Computed values

Formula	Space group	Case	Theory	ΔE_rxn for hydrolytic decomposition yielding HCl [eV per H₂O]
monoclinic ZnHg3Cl4	No. 12	anion: Cl	r2SCAN+D4	0.23